Computed values

Crystal  Space group  Theory  Remark  net magnetization [μB per atom]
CaPt6B3  P-3m1, No. 164  r2SCAN  -  0.00
La7Se8  Fm-3m, No. 225  r2SCAN  -  0.00
ScNiSi3  Cmmm  r2SCAN  -  0.00
EuHO  P4/nmm, No. 129  r2SCAN+rVV10  -  2.00
LiCdBr3  P3m1, No. 156  r2SCAN+D4  -  0.00
Cu2Pd3F10  P21/c, No. 14  r2SCANh  -  0.13
OsN2  Pnnm  r2SCAN  -  0.00
LaRuP  P4/nmm, No. 129  PBE  -  0.00
UNb2O7  Cmcm, No. 63  r2SCAN  the magnetic order is undecided  0.20
(PH4)(PHF2)2(PO2F2)  C2, No. 5  r2SCAN+rVV10  -  0.00
YGaI  P-3m1, No. 164  r2SCAN+rVV10  -  0.00
NaAgBi2Te4  P2/m, No. 10  r2SCAN+rVV10  -  0.00
YPtBi  F-43m, No. 216  r2SCAN  -  0.00
SrAgSeF  P4/nmm, No. 129  HSE06  -  0.00
PtOF2  P21/m, No. 11  r2SCAN+D4  -  0.00
Hf5Si3B  P63/mcm, No. 193  r2SCAN+rVV10  -  0.00
CaTaB4  P6/mmm, No. 191  PBE  -  0.00
TmMn6Ge6  P6/mmm  r2SCAN  4f moments left out  0.00
RbMgCuC4  I-4m2, No. 119  r2SCAN  -  0.00
Cu4O5  C2/c, No. 15  r2SCAN  -  0.00
CsVTe2  C2/c, No. 15  r2SCAN+rVV10  the magnetic order is undecided  0.50
TiVB4  Immm, No. 71  r2SCAN  -  0.00
LiCoPdF6  P-31c  PBE  -  0.00
CaRh3Ge2  P6/mmm, No. 191  r2SCAN  -  0.00
Na3VCl6  P21/c, No. 14  r2SCAN+U  the magnetic order is undecided  0.20
Cs2Zn3N2S  P-1, No. 2  r2SCAN  -  0.00
LaSn3  P63/mmc, No. 194  PBE  -  0.00
YbIBr  I4/m, No. 87  r2SCAN+rVV10  -  0.00
Te2Se  P3m1, No. 156  r2SCAN+rVV10  -  0.00
OsO(PO4)  C2/c  r2SCAN  -  0.00
Ra2NiPoO6  R-3m, No. 166  r2SCAN+U  -  0.00
LaUO4  R-3m, No. 166  PBE  -  0.17